Computed values

Boltzmann equation in r²SCAN+U predicts that manganese(II) aluminate spinel (Fd-3m, #227) (temperature: 100) (remark: without scattering by spins) has a κl,avg (100 K, phonon BTE, r2SCAN+U) of 169.91 W/(m·K), a lowest directional κL at 100 K (r2SCAN+U, phonon BTE) of 169.91 W/(m·K) and a κ_lat anisotropy ratio (max/min) at 100 K from BTE calculations using r2SCAN with a Hubbard U correction of 1.00.